Calculated properties

Q: What does HSE06 give for Ba4CaCu2F28V4 (space group C2)?
A: The sizes of the largest moments within atomic spheres (V) is 1.51 μB and the sizes of the largest moments within atomic spheres (Cu) is 0.80 μB.

Task: estimate the HSE06 result for FeMn3O8 (space group P63mc).
Answer: sizes of the largest moments within atomic spheres (Fe) 4.00 μB, sizes of the largest moments within atomic spheres (Mn) 2.65 μB and sizes of the largest moments within atomic spheres (O) 0.20 μB